Calculated properties

Formula & Case & Theory & Remark & Result \\
\hline
free-standing (011) slab of monoclinic (P21/c) Hf$_{0.5}$Zr$_{0.5}$O$_{2}$ with 8 cation layers & ordered in alternate Hf and Zr planes, 1×2 simulation cell, zero adsorbate coverage & r2SCAN+rVV10 & not checked against measurements & effective coordination number in cation layer 1 (counted from the surface, mean of both faces) 5.25; effective coordination number in cation layer 2 (counted from the surface, mean of both faces) 6.45; effective coordination number in cation layer 3 (counted from the surface, mean of both faces) 6.8; effective coordination number in cation layer 4 (counted from the surface, mean of both faces) 6.8 \\
vacuum-separated ZrO$_{2}$ (111) slab containing 3 cation planes and constructed from the non-centrosymmetric orthorhombic structure (space group Pca2_1) & polarization along c, 1 F⁻ adsorbed on the positive surface and 1 O replaced by F on the negative surface per 46 Å² cell & r2SCAN+rVV10 & not checked against measurements & effective coordination number in cation layer 1 (counted from the polarization's positive face) 5.8; effective coordination number in cation layer 2 (counted from the polarization's positive face) 6.7; effective coordination number in cation layer 3 (counted from the polarization's positive face) 5.8 \\
free-standing (110) slab of monoclinic (P21/c) HfO$_{2}$ with 6 cation layers & uncovered surfaces & r2SCAN+rVV10 & not checked against measurements & effective coordination number in cation layer 1 (counted from the surface, mean of both faces) 5.3; effective coordination number in cation layer 2 (counted from the surface, mean of both faces) 6.5; effective coordination number in cation layer 3 (counted from the surface, mean of both faces) 6.7 \\